DFT results

r2SCAN gives MoCoGa [No. 216] a V/N of 14.5 Å³/atom. HSE06 gives a V7W2Mo2(001) slab [No. 12] (11.4 Å thick film) (remark: doubtful: it includes the strain energy of another functional's geometry) a surface energy σ of 3.05 J/m². PBEsol predicts that Sn2Cd6TeSSe6 [No. 38] has an enthalpy of formation of -0.44 eV atom⁻¹. optB88-vdW gives a neutral missing bismuth atom in Sc5Bi4Te [No. 87] (periodic cell with 30 atoms) a density of states within about 0.4 eV of the Fermi energy of 0.498 states/eV per atom. HSE06 predicts that a neutral missing nitrogen atom (next to 2 B) in Al2B4N3P3 [No. 21] (periodic cell with 48 atoms) has a calculated width of the largest electronic gap close to EF of 1.035 eV, a calculated energy separation between the highest filled and lowest empty states of 0.042 eV, a net spin magnetic moment per cell of 0.998 μB and a largest local spin magnetic moment μ_spin of 0.100 μB. LDA gives Cs2IrClBr5 [I4mm] (remark: doubtful: it includes the strain energy of another functional's geometry) an enthalpy of formation of -1.40 eV atom⁻¹. r2SCAN gives PdAu5Cu4 [No. 65] a calculated band gap of 0.00 eV. PET-OMat-S+D3(BJ) (machine-learned potential) gives a neutral Li interstitial in HfPt4S2Se8 [P-3m1] (45-atom cell, from the pure elements) a ΔEf of -1.75 eV. LDA predicts that the (100) surface of SrZn2InGa [I4mm] (8.8 Å film) has a calculated band gap of 0.00 eV. r²SCAN+SOC predicts that SrZn2GeSi [I4mm] has a density of states within about 0.2 eV of the Fermi energy of 0.167 states/eV per atom. HSE06 predicts that a BiNbO4(010) slab [No. 15] (11.2 Å thick film) has a mean nearest-neighbor separation of 1.929 Å, a slab thickness d between the centres of the outermost atoms of 10.38 Å and a shortest interatomic contact of 1.779 Å. r2SCAN gives Mg4ZrTiO8 [No. 2] a V/N of 12.2 Å³/atom. r2SCAN predicts that KNaCuS2 [Cmc21] has an enthalpy of formation of -0.87 eV atom⁻¹. r2SCAN predicts that Hf2TiN2 [No. 12] has a lattice constant a of 10.05 Å, a lattice parameter b of 4.616 Å, a lattice parameter c of 6.152 Å, a crystallographic density Dx of 11.04 g/cm³, a mean nearest-neighbor separation of 2.109 Å and a conventional unit cell angle β of 114.1 deg. HSE06 predicts that a Ta2Fe3Ga(10-10) slab [No. 194] (12.5 Å thick film) has a calculated band gap of 0.00 eV. GAM gives a neutral missing calcium atom in CaYZn4 [No. 71] (24-atom simulation cell, with respect to the elemental phases) (remark: doubtful: it includes the strain energy of another functional's geometry) a ΔEf of 2.14 eV. r2SCAN gives neutral antisite gallium on the calcium sublattice in CaCoGa4 [No. 51] (periodic cell with 24 atoms) a density of states within about 0.4 eV of the Fermi energy of 0.360 states/eV per atom. PBEsol+U predicts that V substituting for Ti in K2CdTiO4 [I-4] (1 in 4) has a net spin magnetic moment per cell of 1 μB and a largest local spin magnetic moment μ_spin of 0.912 μB. MACE-MPA-0 (machine-learned potential) gives a neutral interstitial oxygen atom in La12InSn3 [No. 123] (32-atom simulation cell, with respect to the elemental phases) a ΔEf of -4.57 eV. r²SCAN+rVV10 gives the (101) surface of RhNi4 [I4/mmm] (10.0 Å film) a density of states within about 0.2 eV of the Fermi energy of 1.029 states/eV per atom, a spin polarisation in the vicinity of the Fermi level of -63.03 % and a largest local spin magnetic moment μ_spin of 0.968 μB. PET-OMat-S (machine-learned potential) gives Hf2Co2Au [No. 127] a Hill-averaged shear modulus GH of 52.03 GPa, a VRH-averaged elastic modulus E of 140.7 GPa, a stiffness matrix element C11 of 219.3 GPa, a stiffness matrix element C12 of 124.1 GPa, a stiffness matrix element C13 of 137.6 GPa and a stiffness matrix element C33 of 192.7 GPa. LDA predicts that a nickel atom occupying a ruthenium lattice site in B2 TiRu [No. 221] (1 out of 16) (remark: doubtful: it includes the strain energy of another functional's geometry) has a substitutional energy of 0.95 eV. PET-OMat-S (machine-learned potential) predicts that Nb2Te3 [No. 11] (remark: doubtful: it relaxed to a cell whose proportions differ from the given one's by over 8%) has an enthalpy of formation of -0.44 eV atom⁻¹. HSE06 gives a RaCrS2(100) slab [No. 129] (9.2 Å thick film) (remark: doubtful) an electron affinity (EA) of 2.69 eV.